- AlAs (aluminum arsenide) in No. 216, intrinsic-type stacking fault on the (111) plane, ε∥ = +2% (biaxial, in-plane, tension positive), repeat distance 46 Å: HSE06 on r2SCAN geometries (remark: not checked against measurements) calculated band gap of the unfaulted crystal 1.967 eV
- amorphous InGaZnO4 of low density (4.75 g/cm³), O atom (bonded to 2 Ga and 1 Zn at 1.83 to 1.92 Å), defect-free, quenched sample 5: r2SCAN with semicore states (remark: such values missed their lab check; a learned potential made the glass) C_Q(¹⁷O) 5.46 MHz
- monoclinic (P21/c) ZrO2 with Sc on 3.12% of the cation sites and F on 1.56% of the anion sites, stress-free, one quasi-random Zr31ScO63F cell: r²SCAN (remark: not checked against measurements) total energy difference with respect to the polar Pca2_1 polymorph -49.1 meV per formula unit
- SiO2-covered Si(001), O atom (bonded to 2 Si at 1.62 to 1.63 Å with an angle of 148°; 2.0 Å from the defect's centre; 0.7 Å into the Si from the interface) at a Si dangling bond (backed by two Si and one O) with added F (charge 0; 0.7 Å into the Si from the interface) in a stack: HSE06 ΔSCF (remark: atoms' shifts narrowly missed their lab check; one small model of the interface) O 1s BE shift vs. the same atom without the defect 0.16 eV
- bare Ru(0001), reaction Hf(OtBu)4 → C16H35HfO4* + H* (by C-H scission; Hf(OtBu)4 = tetrakis(tert-butoxo)hafnium) at a full inhibitor layer of acetylacetone (enol) (bound by Hacac → C5H7O2* + ½ H2; 2.5 per nm²), 1.57 nm² cell: r2SCAN+rVV10 (remark: not checked against measurements; the inhibitors move aside, over an unknown barrier) saddle-point energy relative to the isolated reactants 0.83 eV, activation barrier relative to the adsorbed state 2.04 eV, ETS(inhibited) − ETS(uninhibited), each at its best site 3.15 eV, reaction energy from the separated reactants to the adsorbed products 0.52 eV
- cubic BAs in F-43m: r2SCAN + 3- and 4-phonon and isotope scattering (remark: not checked against measurements) average phonon scattering rate at 1.5 THz and 300 K 4.0 ns⁻¹, average phonon scattering rate at 2 THz and 300 K 8.4 ns⁻¹, average phonon scattering rate at 3 THz and 300 K 8.2 ns⁻¹, average phonon scattering rate at 4 THz and 300 K 4.8 ns⁻¹, average phonon scattering rate at 6 THz and 300 K 3.8 ns⁻¹, average phonon scattering rate at 8 THz and 300 K 9.3 ns⁻¹
- amorphous porous organosilicate (SiCOH) with a 2:3 molar ratio of methyl groups to silicon (Si27C18O45H54 structural model), reaction Si-O + HBr → Si-Br + H-O of one molecule with one Si-O bond, single typical site: bond length 1.61 Å, Si under attack with 4 O neighbors, departing O with 2 Si neighbors and a bond angle of 143°: PBE0-D3(BJ) on r2SCAN+rVV10 geometries (remark: the glass is a bond-switching model) calculated band gap at Γ of the host cell before the molecule is added 7.70 eV, calculated HOMO–LUMO gap of the reactant-complex cell at Γ 7.52 eV, calculated Γ-point band gap of the product supercell 7.56 eV
- bare β-Si3N4(0001), reaction Si2Cl6 → SiCl3* + SiCl3* (dissociative adsorption; SiCl3 = trichlorosilyl), in-plane supercell area of 1.50 nm²: transition-state theory on HSE06-D3(BJ)//r2SCAN+rVV10 (remark: r2SCAN+rVV10 missed its lab check on barriers) base-10 log of the elementary-step rate constant, in s⁻¹, from the adsorbed initial state at 100 °C -13.1, base-10 log of the elementary-step rate constant, in s⁻¹, from the adsorbed initial state at 200 °C -7.5, base-10 log of the elementary-step rate constant, in s⁻¹, from the adsorbed initial state at 300 °C -3.9, base-10 log of the elementary-step rate constant, in s⁻¹, from the adsorbed initial state at 400 °C -1.3
- CoAl (cobalt aluminide) in No. 221, freestanding [110]-oriented nanowire, 1.31 nm in diameter,, 48 atoms/cell, cell formula Al24Co24, 300 K, I ∥ wire axis: RPBE on rescaled PBEsol geometries (remark: not checked against measurements; the k-mesh may miscount a channel) ballistic conductance for a Fermi level shift of -0.2 eV 7.70 G₀, ballistic conductance for a Fermi level shift of -0.1 eV 6.94 G₀, ballistic conductance for a Fermi level shift of +0.1 eV 7.45 G₀, ballistic conductance for a Fermi level shift of +0.2 eV 8.40 G₀
- clean (111) surface of rhodium, Cl atom (bonded to Si) of intact adsorbed SiCl4, at a coverage of 1.01/nm²: r2SCAN on r2SCAN+rVV10 geometries (remark: at best metastable, as a reacted form is lower) ground-state Bader charge of Cl -0.72 e
- TiO2 in the anatase structure with 1 Ti vacancy accompanying 4 Ti-site Ta per 16 formula units, most stable configuration found, cell and ions fully relaxed, P-4m2 symmetry, ideal anatase axes (a ≤ b): r2SCAN+rVV10 (remark: this method missed its lab check; functionals disagree on whether it's polar) soft-mode frequency (E ∥ a) 52 cm⁻¹, ω_soft (E ∥ b) 52 cm⁻¹, ω_soft (E ∥ c) 308 cm⁻¹, fraction of the a-axis ionic permittivity due to the soft mode 0.19, soft-mode share of the b-axis lattice permittivity 0.19, fractional soft-mode contribution to ε_ion along c 0.34
- gaseous TiCl(OH), name: chloro(hydroxo)titanium: binary-encounter-Bethe (BEB) theory on Hartree-Fock orbitals with an ωB97M-V threshold (remark: not checked against measurements; Hartree-Fock's electronic state may differ from DFT's) maximum total electron-impact ionization cross section 8.63 Å², electron energy E_max at peak ionization cross section 76 eV